formula	symmetry	functional	remark	result
ScAsO4	Pbcn	SevenNet-0 (machine-learned potential)	-	isotropic shear modulus μ (Hill approximation) 33.91 GPa; Hill-averaged Young's modulus 94.20 GPa; highest phonon frequency at q = 0 for the cell used in the calculation 832.6 1/cm; polycrystalline Poisson's ratio ν (Hill average) 0.389; polycrystalline P-wave velocity 6.367 km s⁻¹; aggregate shear-wave velocity V<sub>S</sub> 2.715 km s⁻¹
Sr<sub>2</sub>Mg<sub>2</sub>SiGe	P4mm	PET-OMAD-S (machine-learned potential)	-	isotropic shear modulus μ (Hill approximation) 32.07 GPa; Hill-averaged Young's modulus 76.40 GPa; elastic constant C<sub>11</sub> 91.27 GPa; elastic constant C<sub>12</sub> 10.78 GPa; elastic constant C<sub>13</sub> 23.96 GPa; elastic constant C<sub>33</sub> 71.35 GPa
TaNbWCu	P4mm	SevenNet-0 (machine-learned potential)	-	isotropic shear modulus μ (Hill approximation) 25.25 GPa; Hill-averaged Young's modulus 72.49 GPa; elastic constant C<sub>11</sub> 223.5 GPa; elastic constant C<sub>12</sub> 183.4 GPa; elastic constant C<sub>13</sub> 173.3 GPa; elastic constant C<sub>33</sub> 189.5 GPa
RbCu<sub>4</sub>P<sub>3</sub>	R-3m	MACE-MPA-0 (machine-learned potential)	-	isotropic shear modulus μ (Hill approximation) 27.62 GPa; Hill-averaged Young's modulus 71.69 GPa; elastic constant C<sub>11</sub> 102.2 GPa; elastic constant C<sub>12</sub> 47.68 GPa; elastic constant C<sub>13</sub> 33.00 GPa; elastic constant C<sub>33</sub> 101.2 GPa
TiSiO4	I-4	GGA-PBEsol	-	isotropic shear modulus μ (Hill approximation) 26.01 GPa; Hill-averaged Young's modulus 72.24 GPa; elastic constant C<sub>11</sub> 147.9 GPa; elastic constant C<sub>12</sub> 79.14 GPa; elastic constant C<sub>13</sub> 97.19 GPa
InGa<sub>3</sub>S<sub>4</sub>Te<sub>2</sub>	Cm	GGA-PBEsol	-	isotropic shear modulus μ (Hill approximation) 16.44 GPa; Hill-averaged Young's modulus 40.23 GPa; highest phonon frequency at q = 0 for the cell used in the calculation 368.5 1/cm; polycrystalline Poisson's ratio ν (Hill average) 0.223; polycrystalline P-wave velocity 3.237 km s⁻¹; aggregate shear-wave velocity V<sub>S</sub> 1.932 km s⁻¹
FeGa<sub>2</sub>S<sub>4</sub>	P-42m	MACE-MPA-0 (machine-learned potential)	not the ground state	isotropic shear modulus μ (Hill approximation) 23.04 GPa; Hill-averaged Young's modulus 59.25 GPa; elastic constant C<sub>11</sub> 60.60 GPa; elastic constant C<sub>12</sub> 39.92 GPa; elastic constant C<sub>13</sub> 34.17 GPa; elastic constant C<sub>33</sub> 78.39 GPa
Zn<sub>3</sub>BiI<sub>3</sub>	Pm	GGA-PBEsol	-	isotropic shear modulus μ (Hill approximation) 9.28 GPa; Hill-averaged Young's modulus 23.67 GPa; polycrystalline Poisson's ratio ν (Hill average) 0.275; polycrystalline P-wave velocity 2.355 km s⁻¹; aggregate shear-wave velocity V<sub>S</sub> 1.311 km s⁻¹
MgHfFe<sub>4</sub>	F-43m	PET-OMat-S (machine-learned potential)	-	isotropic shear modulus μ (Hill approximation) 79.74 GPa; Hill-averaged Young's modulus 192.0 GPa; elastic constant C<sub>11</sub> 198.1 GPa; elastic constant C<sub>12</sub> 62.87 GPa; elastic constant C<sub>44</sub> 89.03 GPa; polycrystalline Poisson's ratio ν (Hill average) 0.204
Cd3Hg3SeTe5	Pmm2	Stillinger-Weber (force field)	-	isotropic shear modulus μ (Hill approximation) 17.92 GPa; Hill-averaged Young's modulus 47.32 GPa; polycrystalline Poisson's ratio ν (Hill average) 0.321; polycrystalline P-wave velocity 3.116 km s⁻¹; aggregate shear-wave velocity V<sub>S</sub> 1.601 km s⁻¹; θ<sub>D</sub>^el 166.8 K
Al<sub>4</sub>SnSiS<sub>2</sub>	I-4	PET-OMat-S (machine-learned potential)	-	isotropic shear modulus μ (Hill approximation) 29.66 GPa; Hill-averaged Young's modulus 75.55 GPa; elastic constant C<sub>11</sub> 81.03 GPa; elastic constant C<sub>12</sub> 46.01 GPa; elastic constant C<sub>13</sub> 40.33 GPa; elastic constant C<sub>33</sub> 85.46 GPa
InAl<sub>2</sub>N<sub>3</sub>	Cmc2<sub>1</sub>	GGA-PBEsol	-	isotropic shear modulus μ (Hill approximation) 95.27 GPa; Hill-averaged Young's modulus 242.8 GPa; polycrystalline Poisson's ratio ν (Hill average) 0.274; H<sub>V</sub> (empirical estimate) 14.39 GPa; polycrystalline P-wave velocity 7.895 km s⁻¹